Calculated properties

According to DLPNO-CCSD(T)/CBS//B3LYP-D4 plus ωB97M-V/SMD solvation, the splitting of the silicon–hydrogen bond of Si(SiH3)3–H (a cluster mimicking silicon) by HF dissolved in water (1 M etchant, no further explicit water, direct path not via an adduct) (remark: this method missed its lab check) has a Gibbs energy barrier at 25 °C (largest rise from the reactants or any minimum reached first) of 190.5 kJ/mol and a log10 of the Eyring rate per bond in s⁻¹ (25 °C, 1 mol/L of etchant) of -20.6.
According to r2SCAN+rVV10, layered hexagonal (held flat) GaN with Lu on 33.3% of the cation sites (clamped to the wurtzite phase's (0001) plane at +1% biaxial strain, one quasi-random Ga32Lu16N48 cell) (remark: not checked against measurements) has an energy relative to the wurtzite film of 293.8 meV per formula unit.
At the r²SCAN level, an N dangling bond (backed by two Si) with added OH near the interface of nitrided SiO2 on Si(001) (2.0 Å into the amorphous SiO2 from interface 2) (remark: one site in one model; the site was built around H, so may be tight; a lower structure may be missing; not checked against measurements) shows a passivation reaction energy (negative if exothermic) exchanging atoms with O2 molecules and H2 molecules (Fermi level at mid-gap of Si) of -1.17 eV and a passivation reaction energy (negative if exothermic) from H2O, releasing 1/2 H2 (Fermi level at mid-gap of Si) of 1.32 eV.
According to r²SCAN, an O atom (bonded to 3 In; 3.37 Å from the defect) at an O vacancy (charge 0; the missing O was bonded to 3 In; nearest metals In at 1.7 Å, In at 2.3 Å, In at 2.5 Å, In at 3.0 Å and In at 3.2 Å) in amorphous In-Zn oxide (In:Zn = 2:1) (remark: such values missed their lab check; a learned potential made the glass; the structure isn't a minimum in HSE06) has a quadrupole coupling C_Q of ¹⁷O of 5.52 MHz and a field-gradient asymmetry η of 0.55.